Simulation summary

AlCV2 (P6_3/mmc), vacancy-assisted Rh migration, Al-site substitutional–vacancy pair, vacancy also on the Al site
functional: DFT-r2SCAN
magnetic moment of Rh in the lowest-energy state: 0 Bohr magnetons
relaxation volume Ω_rel of the lowest-energy state: -0.1 Å³
closest Rh-V contact in the lowest-energy structure: 2.73 Å
closest Rh-Al contact in the lowest-energy structure: 2.78 Å